Simulation summary

CuAlF6 (space group R-3) (start: r²SCAN) was studied in spin-polarised G0W0@r2SCAN, where its G0W0 quasiparticle energy of the lowest unoccupied d level measured from E_C (r2SCAN start) equals 0.00 eV.

MnCrHfO7 (space group P-3) (start: r²SCAN) was studied in spin-polarised G0W0@r2SCAN, where its G0W0 quasiparticle energy of the lowest unoccupied d level measured from E_C (r2SCAN start) equals 0.00 eV.